Simulation summary

Compound; Space group; System; Functional; Calculated direct band gap [eV]
InGa2AlO6; Cm, monoclinic; -; mBJ; 3.948
Ga3AlP3Sb; Pmm2; on the lattice of Ga3AlAs3Sb; DFT (LDA); 0.275